DFT results

[r²SCAN] BaPdCdGa (R3m): cell length a = 4.552 angstrom, lattice constant c = 17.73 angstrom, volumetric mass density = 6.668 g/cc, average nearest-neighbour interatomic distance = 2.877 angstrom, shortest Cd nearest-neighbour distance = 2.817 angstrom, largest Cd–ligand distance in the first coordination shell = 2.830 angstrom
[r²SCAN] Ag2Au (I4/mmm), ε_biax = +1% in the (001) plane: cell length a = 2.929 angstrom, lattice constant c = 12.17 angstrom, volumetric mass density = 13.13 g/cc, average nearest-neighbour interatomic distance = 2.896 angstrom, shortest Au nearest-neighbour distance = 2.902 angstrom, largest Au–ligand distance in the first coordination shell = 2.929 angstrom